{"formula": "MgMn₂Bi₂", "sg": "P4₂/nnm, tetragonal", "xc": "HSE", "Eg (HSE06) [eV]": 0.00}
{"formula": "BaCo₃O₆", "sg": "P6₃/m, hexagonal", "xc": "HSE", "Eg (HSE06) [eV]": 2.70}